Computed values

r2SCANh gives Mg5CdS2Se2Te2 (#1) (cell parameters taken from Mg5ZnS2Se2Te2) a theoretical band-gap energy of 2.91 eV.